Simulation summary

Within GGA-PBEsol, tetragonal (P42/nmc) HfO2 with S on 3.12% of the anion sites (stress-free, Hf32O62S2 cell) (remark: not checked against measurements; the tetragonal cell is distorted, and is tetragonal only on average) is found to have a shortest pseudocubic lattice parameter of 5.104 angstrom, a bpc (apc ≤ bpc ≤ cpc) of 5.112 angstrom and a longest edge of the pseudocubic cell of 5.195 angstrom.
a perovskite BaZrO₃ supercell of 8 formula units with 1 Ba replaced by Zr and another 1 Ba removed (lowest-energy atomic arrangement found, Pmm2 after optimization at zero stress) was studied in GGA-PBEsol (remark: not checked against measurements), where its softest optical mode frequency at Γ (39 atoms per cell, LO-TO splitting not included) equals 62 1/cm and its max. optical phonon freq. at Γ (39-atom cell, no NAC) equals 784 1/cm.
Within r²SCAN ΔSCF on r²SCAN+rVV10 geometries, a surface Ti atom (bonded to 8 Si, and to F of the adsorbate; 0.2 Å above the adsorbate-free surface's top heavy atom) beside reacted CF (split into C (on Si and Ti) and F (on Ti)) on bare, unpassivated (001) surface of the C54 polymorph of TiSi₂ (surface coverage 0.64 nm⁻²) (remark: its lab check passed, but had no case like this; the thin slab distorts; the surface is metastable, as it has a lower form; its calibration, in a metal, may not carry over; other products may be lower) is found to have a Ti 2p3/2 binding energy (referenced to the Fermi level, calibrated to one measured line) of 454.49 eV.
Within r²SCAN+rVV10, the reaction H2S(g) → S(surface) + H2(g) on initially unpassivated aluminum (100) surface with sulfur adsorbed to an areal density of 9.4 atoms/nm² (surface area of 1.27 nm² per cell) (remark: this method missed its lab check; a rebuilt layer, which a real surface needn't reach) is found to have a mean energy of reaction for building up this coverage from zero of -1.81 eV.